[r2SCAN with HSE06 band edges] Sr2LaGaO5 [Fmmm, No. 69], Mg_Ga center: no. of unpaired e⁻ (charge +1) = 0.00, no. of unpaired e⁻ (charge 0) = 1, no. of unpaired e⁻ (charge -1) = 0.00
[r2SCAN with HSE06 band edges] iridium diphosphide [P21/c, No. 14], S_P center, Wyckoff 4e, fractional coordinates (0.34, 0.62, 0.13), defect formation energy minimized over allowed chemical potentials (remark: further charges may be stable): midgap formation energy = 0.55 eV